With r²SCAN+SOC, we obtain for AlCMo₂ MAX phase (P6₃/mmc, no. 194) a volume of 13.2 Å³ per atom.

With HSE06, we obtain for lithium hexahydridoplatinate(IV) (Fm3̄m, no. 225) (+3.6% biaxial (001) strain at constant perpendicular cell length) a computed smallest direct gap of 5.538 eV.

Calculations on Nb4Rh (I4/m) with PET-OMat-S (machine-learned potential) (remark: without LO-TO splitting) yield a highest zone-center phonon frequency of 248 cm⁻¹.

With PET-OMAD-S (machine-learned potential), we obtain for ordered BeSn₀.₅Ge₀.₅P₂ (I4̄, no. 82) a formation energy of -0.25 eV per atom.

With WC, we obtain for rutile GeO2 (P42/mnm) a computed smallest direct gap of 1.416 eV. When GeO2 (P42/mnm) is measured, the band gap is 4.68 eV (rutile).

With HSE06, we obtain for vanadium diboride (R3̄m, no. 166) (uniaxial strain ε = +0.8% along [0001]) (remark: without LO-TO splitting) a highest zone-center phonon frequency of 1001 cm⁻¹.

With rVV10, we obtain for As₃Br₄Cd₄Sb (Cm, no. 8) (remark: doubtful: the cell and its end members may not have kept one structure) an energy of mixing from CdSbBr and CdAsBr in the P21/m structure of 1.771 meV/atom.

With vdW-DF-C09, we obtain for ordered In₀.₅Ga₀.₅N (P3m1, no. 156) (1.5 GPa) a volume of 13.6 Å³ per atom.

With WC, we obtain for AlAuMo (I4mm, no. 107) a density of states within about 0.2 eV of the Fermi level of 0.589 states/eV per atom and a mean Fermi velocity of 3.963 10⁵ m/s.

With HISS, we obtain for Al₄CdP₄Te (R3m, no. 160) (uniaxial strain ε = -1% along [112̄0]) a computed smallest direct gap of 2.019 eV, an energy relative to the unstrained cell of 0.844 meV/atom and a uniaxial stress, positive in tension of -1.209 GPa.

With HSE06+D3(BJ), we obtain for HfTi2S6 (P-31m) (on the lattice of HfNb2S6) a lowest optical phonon at the zone centre (negative if imaginary) of 76.91 cm⁻¹.

With r²SCAN+rVV10, we obtain for Ag₂CdSSnTe₃ (Cm, no. 8) (uniaxial strain ε = -1% along [010]) a volume of 30.6 Å³ per atom.

With PBEsol, we obtain for ordered Ba₀.₂₅Ca₀.₇₅HN (I4mm, no. 107) a formation energy of -0.75 eV per atom.

With optB88-vdW, we obtain for C₄Ca₃Rh (C2/m, no. 12) a density of states within about 0.2 eV of the Fermi level of 0.217 states/eV per atom.

Calculations on AlBAs2 (R3m) (at 15 GPa) with PBE0 yield a computed band gap of 1.40 eV.

Calculations on NbNi₈V₃ (Immm, no. 71) (-0.5% equibiaxial strain in (001)) with CHGNet 0.3.0 (machine-learned potential) yield an energy relative to the unstrained cell of 0.650 meV/atom and a mean in-plane stress, positive in tension of -1.750 GPa.

With PBEsol, we obtain for VTaGe4 (C2/m) a density of states within about 0.2 eV of the Fermi level of 0.352 states/eV per atom, a shear modulus (Hill average) of 120.5 GPa, a Young's modulus (Hill average) of 287.1 GPa, a Poisson's ratio (Hill average) of 0.191, a longitudinal speed of sound in a polycrystal of 5.744 km/s and a transverse speed of sound in a polycrystal of 3.550 km/s.

With HISS, we obtain for TiRh2Ga (I4/mmm) a volume of 13.8 Å³ per atom.

With OFR2, we obtain for As₄Sn₃Y (Pm3̄m, no. 221) (remark: doubtful: it includes the strain energy of another functional's geometry) an energy of mixing from SnAs and YAs in the Fm-3m structure of 68.81 meV/atom.

Calculations on AsB₅N₃P (Imm2, no. 44) (+3% equibiaxial strain in (100)) with PBEsol (remark: without LO-TO splitting) yield a highest zone-center phonon frequency of 973 cm⁻¹.

With r²SCAN, we obtain for Nb₂Pt (I4/mcm, no. 140) (3 GPa) a lattice constant a of 6.361 Å, a lattice constant c of 5.185 Å, a density of 12.06 g/cm³, a mean distance to the nearest neighbour of 2.691 Å, a shortest distance from Nb to its first shell of neighbours of 2.740 Å and a longest distance from Nb to its first shell of neighbours of 2.744 Å.

With r²SCAN+D3(BJ)-ATM, we obtain for BeTe₃Zn₂ (Imm2, no. 44) a computed smallest direct gap of 2.487 eV.

Calculations on HfTaNbAu (I4/mmm) with LDA (remark: doubtful: it includes the strain energy of another functional's geometry) yield a formation energy of -0.19 eV per atom.

Calculations on nickel diarsenide (Pnnm, no. 58) (in the NiP₂ lattice) with PBEsol yield an electron-phonon coupling constant λ of 0.216 and an electrons' mean free path at 300 K of 14.63 nm.